We ran r2SCAN+rVV10 on La/H co-substituted tetragonal Hf<sub>0.5</sub>Zr<sub>0.5</sub>O<sub>2</sub> of space group P42/nmc, with La on 6.25% of cation sites and H on 3.12% of anion sites (cell and ions relaxed to zero stress, single Hf<sub>15</sub>Zr<sub>15</sub>La<sub>2</sub>O<sub>62</sub>H<sub>2</sub> SQS cell) and found that its effective coordination number of O is 3.3, its mean bond length of O is 2.151 Å, its effective coordination number of H is 2.8 and its mean bond length of H is 2.119 Å.
We ran r2SCAN with HSE06 band edges on K on Zn's site in MgZnO2 (Pmc21) (an ordered alloy, in the growth that favours it most, with chemical potentials relative to the elements of -1.68 eV for K and -2.18 eV for Zn) (remark: the host itself is unstable; the chemical potentials are unsure; not converged with the cell's size; not checked against measurements) and found that its formation energy with Fermi level at valence band top (charge +1) is 3.71 eV, its formation energy with Fermi level at valence band top (charge -1) is 4.24 eV and its formation energy with Fermi level in mid gap is 2.31 eV.
When a Ge dopant on an Al site neighboring a La dopant on an Al site (Ge<sub>Al</sub>–La<sub>Al</sub>) in α-Al<sub>2</sub>O<sub>3</sub> (defect charge +2, electron spin 1/2, point symmetry ~C1) is calculated with PBEsol on HSE06 geometries, the net spin on all the Al atoms is -0.01 electrons, the net spin on all the Ge atoms is 0.00 electrons, the net spin on all the La atoms is 0.04 electrons and the net spin on all the O atoms is 0.97 electrons.
We ran DFT-PBEsol on ZrO<sub>2</sub> in the polar orthorhombic Pca2_1 structure with Sr replacing 3.12% of the cations and O vacancies on 1.56% (compensating) and 1.56% (uncompensated) of the O sites (stress-free, one Zr<sub>31</sub>SrO<sub>62</sub> SQS, monodomain, 1 = long axis, 3 = polarization direction with fluorite as the nonpolar reference) (remark: not checked against measurements) and found that its elastic constant C44 is 76 GPa, its elastic constant C55 is 76 GPa and its elastic constant C66 is 104 GPa.
We ran DFT-HSE06 on Au on B's site in Al7BN8 (Cm) (an ordered alloy) and found that its distance from the Au atom to its nearest neighbour, N (charge +1) is 2.09 Å, its displacement of the Au atom from the lattice site (charge +1) is 0.38 Å, its distance from the Au atom to its nearest neighbour, N (charge 0) is 2.07 Å, its displacement of the Au atom from the lattice site (charge 0) is 0.29 Å, its distance from the Au atom to its nearest neighbour, N (charge -1) is 2.16 Å and its displacement of the Au atom from the lattice site (charge -1) is 0.15 Å.
We ran LAK ΔSCF on r2SCAN geometries on a hydroxyl's O at interstitial H (charge +1) in amorphous oxide with a metal composition of In:Ga:Zn = 5:1:6 (remark: a learned potential made the glass; some sites aren't minima in HSE06; some sites include a lasting rearrangement of the glass) and found that its scatter (1σ) of the core-level O 1s binding-energy shift (over 30 sites) is 0.40 eV.
When the reaction Ga(TMEDA)* + 3 F* → GaF3(TMEDA)(g) (TMEDA = tetramethylethylenediamine) at the added Ga atom (originally bonded to 6 F) on GaF<sub>3</sub>(01-12) slab with one more GaF<sub>3</sub> unit (cell area 2.01 nm²) is calculated with HSE06-D3(BJ)//r2SCAN+rVV10 (remark: not checked against measurements), the desorption energy of the etch product is 3.48 eV.
When the gas-phase protolysis MoO2Cl2 + CH3SH → MoO2(CH3S)Cl + HCl is calculated with transition-state theory with Eckart tunneling on PW6B95-D3(BJ)//ωB97X-D3(BJ) (remark: the same calculation in ωB97M-V missed its lab check on rates), the log10 of the rate constant in cm³ molecule⁻¹ s⁻¹ (100 °C, high-pressure limit) is -22.3, the log10 of the rate constant in cm³ molecule⁻¹ s⁻¹ (200 °C, high-pressure limit) is -20.7, the log10 of the rate constant in cm³ molecule⁻¹ s⁻¹ (300 °C, high-pressure limit) is -19.5 and the log10 of the rate constant in cm³ molecule⁻¹ s⁻¹ (400 °C, high-pressure limit) is -18.7.
We ran rev-vdW-DF2 on the band of the antisymmetric deformation of CH3 bonded to C (mixed with the scissor of CH2 bonded to two C; 2 modes per cell) at the reacting site after the step O-H* + O-Si(nPr)Cl2* → (O)2Si(nPr)Cl* + HCl (earlier: Si(nPr)Cl3 binds at O-H and loses Cl as HCl) on a-SiO<sub>2</sub> surface at a coverage of 4.1 OH/nm² (simulation cell of 1.5 nm²) (remark: such values missed their lab check in r2SCAN+rVV10; one small patch, and a learned potential made the glass; the product may have lower forms) and found that its harmonic wavenumber (intensity-weighted mean) is 1446 cm-1.
When a TiO<sub>2</sub>/HfO<sub>2</sub> superlattice (rutile phase, (101) stacking) (3/1 cation-layer sequence, stress-free, sp. gr. P21/c, ideal rutile axis convention) is calculated with PBEsol on r2SCAN+rVV10 geometries (remark: not checked against measurements; the rutile cell can't hold a distortion that may lower it), the mean Born effective charge of O along a is -2.96 e, the mean Born effective charge of O along b is -3.03 e and the mean Born effective charge of O along c is -3.58 e.
When the removal of one surface atom as CoI3(g) on initially bare CoSi2(111), ending in a Si-Co-Si trilayer, after adsorbing 8.2 I per nm² (1.10 nm² cell) is calculated with rev-vdW-DF2//r2SCAN+rVV10 (remark: not checked against measurements; an upper bound), the removal energy (at the easiest site found, with any ligands taken from the surface) is 4.64 eV.
We ran rev-vdW-DF2 on the P/Rh(100) penetration TS (1.7 P atoms/nm², between the most stable surface site and the most stable site 2.15–4.3 Å below the surface) (remark: the saddle leads to a state with a displaced host atom) and found that its largest displacement of a host atom is 2.84 Å and its strain energy of the host lattice is 4.07 eV.
When a Ga dangling bond (backed by two As and one O) near the interface of Al2O3 on cation-terminated In0.5Ga0.5As(001) (0.5 Å into the In0.5Ga0.5As from interface 2, the lower cation-terminated (001) face of In0.5Ga0.5As against Al2O3, total charge 0, reaction: Ga-H → bare Ga + H on a nearby anion) is calculated with HSE06 + transition-state theory with a kT/h prefactor (remark: one path at one site in one model; not checked against measurements), the log10 of the zero-point-corrected forward rate per second (at 125 °C) is -1.4 and the log10 of the zero-point-corrected forward rate per second (at 400 °C) is 4.7.
We ran PBE0-D3(BJ)/SMD//B3LYP-D4 on splitting of SiF<sub>3</sub>–CH<sub>3</sub> (a cluster mimicking low-k organosilica) at the Si–C bond by F⁻ in water (plus 6 explicit H2O, etchant conc. 1 M, proceeding associatively) (remark: this method missed its lab check) and found that its Gibbs energy barrier at 25 °C (largest rise from the reactants or any minimum reached first) is 120.6 kJ/mol and its log10 of the Eyring rate per bond in s⁻¹ (25 °C, 1 mol/L of etchant) is -8.3.
When Nb_3 on Ru(0001) with 1 ML of H in fcc hollows (most stable configuration found, no reaction with the surface) is calculated with DFT-PBEsol (remark: the same calculation in r2SCAN+rVV10 missed its lab check; rests on an intact structure that is metastable against reacting with the surface; the program warned about an electronic state), the binding energy per atom against free atoms (positive if bound) is 6.10 eV.
We ran TASK on r2SCAN geometries on α-Ga<sub>2</sub>O<sub>3</sub> (R-3c) doped with Ge on 3.12% of the Ga sites (1.3×10²¹ cm⁻³) (periodic charge-neutral doping, pristine r2SCAN lattice constants, SOC not included) (remark: the same calculation in HSE06 missed its lab check) and found that its optical effective mass (undoped host with as many electrons in rigid bands) is 0.447 m_e and its unscreened plasma energy (undoped host with as many electrons in rigid bands) is 2.00 eV.
When a C dopant on an O site neighboring the O vacancy (C<sub>O</sub>–V<sub>O</sub>) in α-quartz GeO<sub>2</sub> (P3<sub>1</sub>21, no. 152) (most stable configuration on the diffusion path) is calculated with DFT-HSE06 (remark: a rival form or path lies close; not checked against measurements), the relaxation volume (charge -2, Fermi level at the valence band top) is -13.0 Å³ and the relaxation volume (charge -2, Fermi level at the conduction band bottom) is -31.0 Å³.
When a Ni dopant on a Si site (Ni<sub>Si</sub>) in Si<sub>2</sub>CN<sub>4</sub> (Aea2, no. 41) is calculated with DFT-r2SCAN (remark: this charge state isn't settled), the distance from the Ni atom to its nearest neighbour, N (charge +2) is 1.80 Å, the displacement of the Ni atom from the lattice site (charge +2) is 0.10 Å, the distance from the Ni atom to its nearest neighbour, N (charge +1) is 1.80 Å, the displacement of the Ni atom from the lattice site (charge +1) is 0.10 Å, the distance from the Ni atom to its nearest neighbour, N (charge 0) is 1.82 Å and the displacement of the Ni atom from the lattice site (charge 0) is 0.10 Å.
When a surface O atom (bonded to H and 2 La, and to Si of the adsorbate; donating an H bond to Cl; 0.3 Å above the adsorbate-free surface's top heavy atom; one of 2 alike) beside reacted SiH2Cl2 (split into SiH2 (on O) and 2 × Cl (on La)) on La<sub>2</sub>O<sub>3</sub>(0001) (hexagonal, hydroxylated, 10.0 OH/nm²) (adsorbed at an areal density of 0.83/nm²) is calculated with r2SCAN ΔSCF on r2SCAN+rVV10 geometries (remark: its lab check passed, but had no case like this; one of several forms of this termination; the surface is metastable, as it has a lower form; the substrate's O line converged slowly; other products may be lower; a little less sure, as it converged slowly), the core-level O 1s binding-energy shift (relative to the substrate's own line) is 4.47 eV and the final-state (screening) part of the O 1s shift (relative to the substrate's own line) is 1.61 eV.
We ran r2SCAN on r2SCAN+rVV10 geometries on a surface W atom (bonded to H and 10 W, and to C of the adsorbate; level with the adsorbate-free surface's top heavy atom; one of 2 alike) beside the adsorbed product of the step Et* → CH2=CH2* + H* (earlier: Et is adsorbed alone) on bare W(110) slab (adsorbed at an areal density of 0.88/nm²) (remark: the product may have lower forms) and found that its Bader charge of W (ground state) is 0.14 e, its Bader charge of W (with the core hole, counting its charge) is -0.43 e and its range of the initial-state W 4f7/2 shifts over the like atoms (highest less lowest) is 0.08 eV.
We ran RPBE on r2SCAN geometries on vacancy-mediated migration of Sc in AuAl<sub>2</sub> (Fm-3m, no. 225) (Al-substitutional, in a pair with V_Al, rich limits at Δμ<sub>i</sub> = 0 or zero vacancy formation energy, whichever is reached first, without other compounds) (remark: the same calculation in r2SCAN missed its lab check; diffusion in real samples may be far faster) and found that its activation energy of diffusion with equilibrium vacancies (Au-rich) is 1.63 eV and its activation energy of diffusion with equilibrium vacancies (Al-rich) is 2.26 eV.
We ran HSE06 ΔSCF on r2SCAN+rVV10 geometries on a C atom (bonded to 3 H and O) of intact adsorbed MeOH on clean 4H-SiC (11-20) (adsorbed at an areal density of 0.93/nm²) (remark: not checked against measurements; at best metastable, as a reacted form is lower; less sure, as electrons probably drifted into a level that the hole pulls down) and found that its core-level C 1s binding-energy shift (relative to C bonded to 3 H and O in gaseous MeOH) is -0.28 eV.
We ran DFT-HSE06 on a S dopant on an O site neighboring a H interstitial (S<sub>O</sub>–H<sub>i</sub>) in baddeleyite-type HfO<sub>2</sub> (on O bonded to 3 Hf at 2.08 Å on average, magnetization 0 μB per cell at charge +3 and 1 μB per cell at charge +2) (remark: it has rearranged away from the named sites; one charge is never the lowest (negative U)) and found that its mass-weighted displacement ΔQ between the charge states (+3/+2) is 3.93 amu^½ Å and its largest displacement of an atom between the charge states (+3/+2) is 0.45 Å.
When 4H-SiC (P63mc) with O on 1.56% of the C sites (7.6×10²⁰ cm⁻³) (periodic array of neutral dopants, site beside 4 Si (quasi-cubic), at the undoped r2SCAN lattice, site symmetry m, no spin-orbit coupling) is calculated with LAK on r2SCAN geometries (remark: not checked against measurements; another form is close in energy, and other methods may prefer it), the shift on doping of the lowest level into which the conduction band edge splits is -0.006 eV, the spectral weight of the lowest level into which the conduction band edge splits is 61 %, the shift on doping of the second-lowest level into which the conduction band edge splits is 0.092 eV, the spectral weight of the second-lowest level into which the conduction band edge splits is 15 %, the shift on doping of the third-lowest level into which the conduction band edge splits is 0.418 eV and the spectral weight of the third-lowest level into which the conduction band edge splits is 12 %.